Simulation summary

VS2 (R3m) by r2SCAN+rVV10 => shear modulus 31.0 GPa, Young's modulus 76.7 GPa, Poisson ratio 0.24, density 3.61 g/cm³, hydrostatic bulk modulus 35.3 GPa, universal anisotropy index 5.0